Computed values

compound; symmetry; theory; result
dolomite-type CaSnB2O6; -; DFT (r2SCAN); "square root of the c-axis mean-square displacement (MSD) of Ca at 298 K 0.075 angstrom; √⟨u_⊥c²⟩ of Ca at 298 K 0.082 angstrom; square root of the c-axis mean-square displacement (MSD) of Sn at 298 K 0.068 angstrom; √⟨u_⊥c²⟩ of Sn at 298 K 0.058 angstrom; square root of the c-axis mean-square displacement (MSD) of B at 298 K 0.080 angstrom; √⟨u_⊥c²⟩ of B at 298 K 0.067 angstrom"
Ba2CsBr5; P21/c, monoclinic; r2SCAN+rVV10; "rms displacement of Cs along the a axis at 298 K 0.149 angstrom; rms displacement u_rms of Cs along [010] at T = 298 K 0.164 angstrom; square root of the c-axis mean-square displacement (MSD) of Cs at 298 K 0.179 angstrom; rms displacement of Ba along the a axis at 298 K 0.127 angstrom; rms displacement u_rms of Ba along [010] at T = 298 K 0.133 angstrom; square root of the c-axis mean-square displacement (MSD) of Ba at 298 K 0.140 angstrom"
La2OSeF2; P63/m, hexagonal; DFT (r2SCAN); "square root of the c-axis mean-square displacement (MSD) of La at 298 K 0.070 angstrom; √⟨u_⊥c²⟩ of La at 298 K 0.077 angstrom; square root of the c-axis mean-square displacement (MSD) of O at 298 K 0.082 angstrom; √⟨u_⊥c²⟩ of O at 298 K 0.086 angstrom; square root of the c-axis mean-square displacement (MSD) of Se at 298 K 0.085 angstrom; √⟨u_⊥c²⟩ of Se at 298 K 0.090 angstrom"
RuAlBa2O6; R-3m, rhombohedral; DFT (r2SCAN); "square root of the c-axis mean-square displacement (MSD) of Ba at 298 K 0.085 angstrom; √⟨u_⊥c²⟩ of Ba at 298 K 0.073 angstrom; square root of the c-axis mean-square displacement (MSD) of Al at 298 K 0.062 angstrom; √⟨u_⊥c²⟩ of Al at 298 K 0.067 angstrom; square root of the c-axis mean-square displacement (MSD) of Ru at 298 K 0.053 angstrom; √⟨u_⊥c²⟩ of Ru at 298 K 0.055 angstrom"
Au2YSi2; I4/mmm, tetragonal; DFT (r2SCAN); "square root of the c-axis mean-square displacement (MSD) of Y at 298 K 0.086 angstrom; √⟨u_⊥c²⟩ of Y at 298 K 0.092 angstrom; square root of the c-axis mean-square displacement (MSD) of Au at 298 K 0.118 angstrom; √⟨u_⊥c²⟩ of Au at 298 K 0.093 angstrom; square root of the c-axis mean-square displacement (MSD) of Si at 298 K 0.077 angstrom; √⟨u_⊥c²⟩ of Si at 298 K 0.091 angstrom"
PdFeTi2Sb2; I-42d, tetragonal; DFT (r2SCAN); "square root of the c-axis mean-square displacement (MSD) of Sb at 298 K 0.067 angstrom; √⟨u_⊥c²⟩ of Sb at 298 K 0.067 angstrom"
1T-ZrS2; -; r2SCAN+rVV10; "square root of the c-axis mean-square displacement (MSD) of Zr at 298 K 0.141 angstrom; √⟨u_⊥c²⟩ of Zr at 298 K 0.080 angstrom; square root of the c-axis mean-square displacement (MSD) of S at 298 K 0.111 angstrom; √⟨u_⊥c²⟩ of S at 298 K 0.091 angstrom"
ZnPrSbO; P4/nmm, tetragonal; DFT (r2SCAN); "square root of the c-axis mean-square displacement (MSD) of Pr at 298 K 0.091 angstrom; √⟨u_⊥c²⟩ of Pr at 298 K 0.080 angstrom; square root of the c-axis mean-square displacement (MSD) of Zn at 298 K 0.136 angstrom; √⟨u_⊥c²⟩ of Zn at 298 K 0.121 angstrom; square root of the c-axis mean-square displacement (MSD) of Sb at 298 K 0.104 angstrom; √⟨u_⊥c²⟩ of Sb at 298 K 0.108 angstrom"
LiAsF6·3H2O; P63mc, hexagonal; r2SCAN+rVV10; "square root of the c-axis mean-square displacement (MSD) of O at 298 K 0.148 angstrom; √⟨u_⊥c²⟩ of O at 298 K 0.153 angstrom; square root of the c-axis mean-square displacement (MSD) of F at 298 K 0.233 angstrom; √⟨u_⊥c²⟩ of F at 298 K 0.165 angstrom"
GaMnTeO6; C2/c, monoclinic; r2SCAN+U; "rms displacement of Te along the a axis at 298 K 0.052 angstrom; rms displacement u_rms of Te along [010] at T = 298 K 0.052 angstrom; square root of the c-axis mean-square displacement (MSD) of Te at 298 K 0.059 angstrom; rms displacement of O along the a axis at 298 K 0.071 angstrom; rms displacement u_rms of O along [010] at T = 298 K 0.071 angstrom; square root of the c-axis mean-square displacement (MSD) of O at 298 K 0.075 angstrom"
Er2(C2O4)(HPO3)2·4H2O; P-1; DFT (r2SCAN); "rms displacement of O along the a axis at 298 K 0.137 angstrom; rms displacement u_rms of O along [010] at T = 298 K 0.129 angstrom; square root of the c-axis mean-square displacement (MSD) of O at 298 K 0.126 angstrom"
Fe4TeSe3; Amm2, orthorhombic; r2SCAN+rVV10; "rms displacement of Fe along the a axis at 298 K 0.099 angstrom; rms displacement u_rms of Fe along [010] at T = 298 K 0.100 angstrom; square root of the c-axis mean-square displacement (MSD) of Fe at 298 K 0.136 angstrom; rms displacement of Te along the a axis at 298 K 0.107 angstrom; rms displacement u_rms of Te along [010] at T = 298 K 0.114 angstrom; square root of the c-axis mean-square displacement (MSD) of Te at 298 K 0.111 angstrom"
Cr12Ga2Zn3S24; I-4m2, tetragonal; DFT (r2SCAN); "square root of the c-axis mean-square displacement (MSD) of S at 298 K 0.079 angstrom; √⟨u_⊥c²⟩ of S at 298 K 0.078 angstrom"
Ga2CaBa2As4; C2/m, monoclinic; r2SCAN+rVV10; "rms displacement of Ga along the a axis at 298 K 0.101 angstrom; rms displacement u_rms of Ga along [010] at T = 298 K 0.097 angstrom; square root of the c-axis mean-square displacement (MSD) of Ga at 298 K 0.109 angstrom; rms displacement of As along the a axis at 298 K 0.101 angstrom; rms displacement u_rms of As along [010] at T = 298 K 0.096 angstrom; square root of the c-axis mean-square displacement (MSD) of As at 298 K 0.101 angstrom"
Zn4KAsP2; R-3m, rhombohedral; DFT (r2SCAN); "square root of the c-axis mean-square displacement (MSD) of P at 298 K 0.126 angstrom; √⟨u_⊥c²⟩ of P at 298 K 0.093 angstrom"
NbTiBi3O9; P21, monoclinic; DFT (r2SCAN); "rms displacement of Bi along the a axis at 298 K 0.090 angstrom; rms displacement u_rms of Bi along [010] at T = 298 K 0.090 angstrom; square root of the c-axis mean-square displacement (MSD) of Bi at 298 K 0.117 angstrom; rms displacement of Ti along the a axis at 298 K 0.071 angstrom; rms displacement u_rms of Ti along [010] at T = 298 K 0.068 angstrom; square root of the c-axis mean-square displacement (MSD) of Ti at 298 K 0.079 angstrom"